Computed values

crystal  space group  system  functional  surface energy σ [J/m^2]
ordered Cd0.4Zn0.6S0.8Se0.2  I-4m2  (100) facet, slab thickness = 3.9 Å  GGA-PBEsol  0.4